DFT results

Compound	Case	Theory	Remark	Stable charge state throughout the Ge band gap [e]
Ge dangling bond (backed by three Ge) with added F near the interface of nitrided GeO2 on Ge(001)	0.9 Å into the Ge from interface 1	DFT-r2SCAN	one site in one model; shallow levels aren't counted; a lower structure may be missing	0.00